When ZrNb₂Pd₃Zn₆ (Imm2) is calculated with r2SCAN, the lowest optical phonon frequency at Γ (imaginary shown as negative) is 40.12 1/cm.